Computed values

Q: What does DFT-LDA give for a two-dimensional crystal of HgPH3 [P21/m] (1L)?
A: The theoretical energy band gap is 2.5 eV.

Task: estimate the r2SCAN meta-GGA result for a Tl-on-Al substitution (5-fold site) in Al2Zn2Ca [Cmme] (site fraction 1/12).
Answer: ΔE_sub 0.3 eV

Task: estimate the MACE-MPA-0 (machine-learned potential) result for a P-on-O substitution (site 2 of 2) in CaSr5O6 [C2/m] (site fraction 1/24).
Answer: ΔE_sub 6.3 eV

Q: What does HSE12s give for RhNaS2 [P-3m1]?
A: The theoretical energy band gap is 2.4 eV.

Q: What does vdW-DF-C09 give for the (100) face of Al3IrLa [I4mm] (6.4 Å thin film)?
A: The DOS within ~0.2 eV of EF is 0.701 states/eV per atom.

Task: estimate the GGA-PBEsol result for AuNb4 [C2/m].
Answer: DOS within ~0.2 eV of EF 0.903 states/eV per atom, shear modulus (VRH average) 58.80 GPa, Hill Young's modulus EH 159.7 GPa, polycrystalline Poisson's ratio ν (Hill average) 0.358, longitudinal wave speed cL in a polycrystal 4.931 km/s and transverse acoustic velocity vT in polycrystalline form 2.321 km/s

Q: What does HSE03+SOC give for W2GeSi3 [P21/m]?
A: The DOS within ~0.4 eV of EF is 0.100 states/eV per atom.

Task: estimate the PET-OMat-S (machine-learned potential) result for the (11-20) face of AlCdSbS [R3m] (10.6 Å thin film).
Answer: surface energy γ 0.4 J m⁻²

Q: What does revTPSS give for a neutral Ti self-interstitial in NbTiC [R3m] (24-atom host supercell, chemical potentials taken from the elemental phases) (remark: doubtful: it includes the strain energy of another functional's geometry)?
A: The formation enthalpy is 4.6 eV.

Q: What does GGA-PBEsol give for an Au-on-Ag substitution (next to 10 Ag and 2 Pd) in Ag7Pd2 [P-31m] (site fraction 1/21)?
A: The ΔE_sub is -0.2 eV.

Task: estimate the HSE06 hybrid DFT result for a neutral vacant Sb site (site 1 of 2) in strontium pyroantimonate weberite (supercell size: 44 atoms).
Answer: mean radial shift ⟨Δr⟩ of the defect's first neighbours (negative if inward) 0.209 Å and maximum atomic displacement in the host lattice 0.257 Å

Task: estimate the HSE06+D3 result for BiLaO2I2 [P4mm].
Answer: volume per atom 26 A^3/atom